DFT results

r2SCAN meta-GGA gives rhombohedral Al1 Co2 Ni1 (space group R3m) an electronic density of states near the Fermi level (within about 0.2 eV) of 0.674 states/eV per atom, a spin polarization around the Fermi energy of -47.86 % and a max. atomic spin moment ms of 1.976 μ_B. r2SCAN meta-GGA gives the (100) surface of Ca2Pd2Ga (space group C2/c) (4.8 Å film) (remark: doubtful) an electronic density of states near the Fermi level (within about 0.2 eV) of 0.555 states/eV per atom. DFT (PBEsol) gives the (100) surface of MoNi4 (space group I4/m) (5.7 Å film) an electronic density of states near the Fermi level (within about 0.2 eV) of 1.345 states/eV per atom. r2SCAN meta-GGA predicts that cubic Cu1 Mg1 Pd2(110) surface (space group Fm-3m) (6.4 Å thick layer) has an electronic density of states near the Fermi level (within about 0.2 eV) of 0.302 states/eV per atom. HISS gives rhombohedral Ga1 N1 Zr2(11-20) surface (space group R3m) (4.8 Å thick layer) an electronic density of states near the Fermi level (within about 0.2 eV) of 0.479 states/eV per atom. optPBE-vdW predicts that hexagonal Ge2 Mo3 Si1 Ti3 (space group P-62m) has an electronic density of states near the Fermi level (within about 0.2 eV) of 0.842 states/eV per atom. r2SCAN meta-GGA predicts that the (100) surface of Ti2VC3 (space group I4/mmm) (6.0 Å film) has an electronic density of states near the Fermi level (within about 0.2 eV) of 0.487 states/eV per atom. DFT (PBEsol) predicts that the (001) surface of Ti5Ru6Al (space group Immm) (12.9 Å film) has an electronic density of states near the Fermi level (within about 0.2 eV) of 0.537 states/eV per atom.